First-principles data

crystal; space group; system; method; electron affinity [eV]
CuAu-I ordered InGaAs2; P-4m2; (100) surface, ending in GaAs over InAs, from the bulk band edges; r²SCAN+rVV10; 4.78
Cu2AlBSe4 (102); I-4, #82; terminated by Se over Cu2AlBSe2, from the bulk band edges; DFT (r2SCAN); 3.48